{"formula": "a-Si27.9B8.8O51.9N11.4", "xc": "r2SCAN with HSE06's shift", "remark": "a learned potential made the glass", "computed Tauc band gap [eV]": 5.77, "index of refraction (n) for 633 nm light": 1.534}
{"formula": "amorphous Si54Y40B6 oxide", "xc": "r2SCAN with HSE06's shift", "remark": "a learned potential made the glass", "computed Tauc band gap [eV]": 6.46, "index of refraction (n) for 633 nm light": 1.710}
{"formula": "amorphous hafnium aluminum yttrium oxide (Hf0.54Al0.36Y0.1O1.77)", "xc": "r2SCAN with HSE06's shift", "remark": "a learned potential made the glass", "computed Tauc band gap [eV]": 5.59, "index of refraction (n) for 633 nm light": 1.963}
{"formula": "amorphous silicon sodium boron oxide (Si0.58Na0.25B0.17O1.54)", "xc": "r2SCAN with HSE06's shift", "remark": "a learned potential made the glass", "computed Tauc band gap [eV]": 6.57, "index of refraction (n) for 633 nm light": 1.467}
{"formula": "amorphous Lu40Hf38Ta22 oxide", "xc": "r2SCAN with HSE06's shift", "remark": "a learned potential made the glass", "computed Tauc band gap [eV]": 5.09, "index of refraction (n) for 633 nm light": 2.048}
{"formula": "amorphous Si67Y25Al8 oxynitride with 25% N", "xc": "r2SCAN with HSE06's shift", "remark": "a learned potential made the glass", "computed Tauc band gap [eV]": 5.02, "index of refraction (n) for 633 nm light": 1.754}
{"formula": "amorphous hafnium titanium tantalum oxide (Hf0.63Ti0.27Ta0.1O2.05)", "xc": "r2SCAN with HSE06's shift", "remark": "a learned potential made the glass", "computed Tauc band gap [eV]": 4.33, "index of refraction (n) for 633 nm light": 2.174}
{"formula": "amorphous hafnium tantalum lutetium oxide (Hf0.46Ta0.38Lu0.16O2.11)", "xc": "r2SCAN with HSE06's shift", "remark": "a learned potential made the glass", "computed Tauc band gap [eV]": 4.93, "index of refraction (n) for 633 nm light": 2.086}
{"formula": "a-Te-Ge-S (33 at.% Ge and 18 at.% S, balance Te)", "xc": "r2SCAN with HSE06's shift", "remark": "a learned potential made the glass; this method failed a lab check: Tauc gap, between like materials", "computed Tauc band gap [eV]": 0.675}
{"formula": "amorphous Si50B44K6 oxide", "xc": "r2SCAN with HSE06's shift", "remark": "a learned potential made the glass", "computed Tauc band gap [eV]": 7.80, "index of refraction (n) for 633 nm light": 1.478}
{"formula": "amorphous silicon germanium boron oxide (Si0.7Ge0.18B0.12O1.94)", "xc": "r2SCAN with HSE06's shift", "remark": "a learned potential made the glass", "computed Tauc band gap [eV]": 5.93, "index of refraction (n) for 633 nm light": 1.503}
{"formula": "a-Hf-Nb-Al-O (cation ratio Hf:Nb:Al = 78:17:5)", "xc": "r2SCAN with HSE06's shift", "remark": "a learned potential made the glass", "computed Tauc band gap [eV]": 4.31, "index of refraction (n) for 633 nm light": 2.139}
{"formula": "a-GeSe9", "xc": "r2SCAN with HSE06's shift", "remark": "a learned potential made the glass; this method failed a lab check: Tauc gap, between like materials", "computed Tauc band gap [eV]": 1.58}
{"formula": "a-Si-Li-O (cation ratio Si:Li = 95:5)", "xc": "r2SCAN with HSE06's shift", "remark": "a learned potential made the glass", "computed Tauc band gap [eV]": 7.72, "index of refraction (n) for 633 nm light": 1.474}
{"formula": "amorphous La64Hf36 oxide", "xc": "r2SCAN with HSE06's shift", "remark": "a learned potential made the glass", "computed Tauc band gap [eV]": 5.24, "index of refraction (n) for 633 nm light": 2.071}
{"formula": "a-Te-Si (31 at.% Si, balance Te)", "xc": "r2SCAN with HSE06's shift", "remark": "a learned potential made the glass; this method failed a lab check: Tauc gap, between like materials", "computed Tauc band gap [eV]": 1.17}
{"formula": "a-Si-P-O (cation ratio Si:P = 89:11)", "xc": "r2SCAN with HSE06's shift", "remark": "a learned potential made the glass", "computed Tauc band gap [eV]": 7.93, "index of refraction (n) for 633 nm light": 1.491}
{"formula": "a-Si38.9O27.5N33.6", "xc": "r2SCAN with HSE06's shift", "remark": "a learned potential made the glass", "computed Tauc band gap [eV]": 4.80, "index of refraction (n) for 633 nm light": 1.821}
{"formula": "amorphous Hf56Lu44 oxide", "xc": "r2SCAN with HSE06's shift", "remark": "a learned potential made the glass", "computed Tauc band gap [eV]": 5.42, "index of refraction (n) for 633 nm light": 2.058}
{"formula": "amorphous Si86Ca14 oxynitride with 25% N", "xc": "r2SCAN with HSE06's shift", "remark": "a learned potential made the glass", "computed Tauc band gap [eV]": 5.50, "index of refraction (n) for 633 nm light": 1.635}
{"formula": "a-Se-Sb (35 at.% Sb, balance Se)", "xc": "r2SCAN with HSE06's shift", "remark": "a learned potential made the glass; this method failed a lab check: Tauc gap, between like materials", "computed Tauc band gap [eV]": 1.35}
{"formula": "amorphous Si80P20 oxide", "xc": "r2SCAN with HSE06's shift", "remark": "a learned potential made the glass", "computed Tauc band gap [eV]": 7.84, "index of refraction (n) for 633 nm light": 1.473}
{"formula": "amorphous Hf66Ti19Zr15 oxide", "xc": "r2SCAN with HSE06's shift", "remark": "a learned potential made the glass", "computed Tauc band gap [eV]": 4.45, "index of refraction (n) for 633 nm light": 2.169}
{"formula": "amorphous zinc germanium tungsten oxide (Zn0.54Ge0.3W0.16O1.62)", "xc": "r2SCAN with HSE06's shift", "remark": "a learned potential made the glass", "computed Tauc band gap [eV]": 3.71, "index of refraction (n) for 633 nm light": 1.910}